crystal & symmetry & system & theory & remark & result \\
\hline
orthorhombic MoAl2(001) & Cmcm & 11.0 Å thick layer & HISS & - & DOS within ~0.2 eV of E_F 0.342 states/eV per atom \\
rhombohedral Sc2PAs(11-20) & R-3m & 7.5 Å thick layer & r2SCAN+D3(BJ)+SOC & doubtful: it includes the strain energy of another functional's geometry & surface energy per unit area 1.76 J m⁻² \\